Simulation summary

Within r²SCAN ΔSCF on r²SCAN+rVV10 geometries, a surface Hf atom (bonded to 6 O, and to O of the adsorbate; 1.8 Å below the adsorbate-free surface's top heavy atom; one of 2 alike) beside the adsorbed product of the step OH* + MeSO3H → O3SMe* + H2O on hydroxylated monoclinic HfO2(-111) surface (2.3 terminal OH/nm², 2.3 bridging OH/nm²) (at a coverage of 0.76/nm²) (remark: its lab check passed, but had no case like this; its calibration, in a metal, may not carry over; the product may have lower forms; less sure for a transition metal in a compound) is found to have a core-level Hf 4f7/2 binding energy (from the vacuum level of the adsorbate-free surface, calibrated to one measured line) of 21.47 eV.

The band of the O-H stretch of hydrogen-bonded OH bonded to Si (the 2nd highest in wavenumber of 3 such; one mode per cell) at the reacting site after the step O-H* + Si(nPr)(OMe)3 → O-Si(nPr)(OMe)2* + MeOH on hydroxylated α-cristobalite SiO2(101) (single silanols, 4.9 OH/nm²) (cell covering 1.6 square nanometres) was studied in PBEsol (remark: not checked against measurements; the product may have lower forms), where its infrared intensity (per cell, field normal to the surface) equals 200 km/mol.

Within PBEsol ΔSCF on r²SCAN+rVV10 geometries, a C atom (in C2H5S; bonded to 3 H and C) of reacted EtSH (split into C2H5S (on Ta) and H (on Ta)) on clean (110) surface of tantalum (at a coverage of 0.81/nm²) (remark: not checked against measurements; other products may be lower) is found to have a core-level C 1s binding-energy shift (relative to C bonded to 3 H and C in gaseous EtSH, after adding the adsorbate-free surface's work function) of -0.94 eV.

Within r²SCAN+rVV10, the ligand transfer F* + SiHCl(CH3)2 → Cl* + SiHF(CH3)2, which hands Cl to a top La atom (originally bonded to 9 F) on LaF3(0001) (simulation cell with a 1.33 nm² cross-section parallel to the surface) is found to have a zero-point correction to the activation barrier (from the adsorbed state) of 0.00 eV, a zero-point correction to the transition-state energy (relative to the separated reactants) of 0.04 eV, a zero-point correction to the adsorption energy before reaction of 0.04 eV and a zero-point correction to the reaction energy (from the separated reactants to the separated products) of 0.01 eV.

Within r2SCAN, interstitial O in a stack of monoclinic HfO2(010) sandwiched between Pt(111) electrodes (at a depth of 2.9 Å into the electrode from interface 1, 9.4×10¹³ cm⁻²) (remark: one site in one model) is found to have a length of the O atom's shortest bond, to Pt of 1.97 Å and a Bader charge of the O atom of -0.84 e.

An O atom (neighbours Ga at 1.95 Å (which has 4 O), Ga at 1.99 Å (5 O), Zn at 2.01 Å (4 O), In at 2.23 Å (5 O)) in amorphous InGaZnO4 (cooled at 270 K/ps) (defect-free, quenched sample 4) was studied in LAK ΔSCF on r²SCAN geometries (remark: not checked against measurements; a learned potential made the glass), where its core-level O 1s binding-energy shift (relative to its element's mean in the defect-free film) equals 0.18 eV.

Within RPBE on rescaled r²SCAN geometries, Cl_i in molybdenum [Im-3m, cubic] (Cl at its most stable position, relative to Cl2 gas) (remark: not checked against measurements) is found to have a solution energy (without zero-point energy) of 6.27 eV and a solution energy (with zero-point energy from r2SCAN) of 6.34 eV.

Rh3Te2 [Cmcm, orthorhombic] (r2SCAN-relaxed structure, a < c < b) was studied in LAK + Boltzmann transport with a constant relaxation time (remark: the same calculation in r2SCAN missed its lab check on Hall coefficients for a constant mean free path; the mean Hall coefficient's sign depends on the scattering that is assumed; so anisotropic that a polycrystal's value can lie far from the mean), where its ordinary weak-field Hall coefficient at 295 K (negative if electron-like) (field along a) equals -4.02 ×10⁻¹⁰ m³/C, its ordinary weak-field Hall coefficient at 295 K (negative if electron-like) (field along b) equals 2.71 ×10⁻¹⁰ m³/C, its ordinary weak-field Hall coefficient at 295 K (negative if electron-like) (field along c) equals 1.80 ×10⁻¹⁰ m³/C and its ordinary weak-field Hall coefficient at 295 K (negative if electron-like) (averaged over directions) equals 0.164 ×10⁻¹⁰ m³/C.